crystal	case	theory	remark	all-O-site mean energy relative to the global minimum found, q = +2, each site only locally optimized [eV]	spread (standard deviation) of the site energies over all O sites in charge state +2, each locally relaxed [eV]
vacant O site in amorphous In–Ga–Zn oxide (In:Ga:Zn = 4:1:1)	174-atom sample no. 2	r2SCAN meta-GGA	a learned potential made the glass; not checked against measurements	1.47	0.56